DFT results

Ta3Al (Cmcm, No. 63), (010) surface plane, 14.2 Å slab by GGA-PBEsol -> electron work function 4.6 eV
CdHg2Te3 (Cmc21, No. 36) by AK13 -> harmonic mean of the directional hole effective masses 0.164 m0
Y2TeSe (P63/mmc), P substituting for Se, 1 in 8 by GGA-PBEsol -> substitution energy -0.2 eV
Y2AuZn7 (P-4m2, No. 115), neutral V_Zn (site 4 of 5), 30-site supercell, all Δμ = 0 relative to the elemental phases by r²SCAN -> formation energy E_f 1.2 eV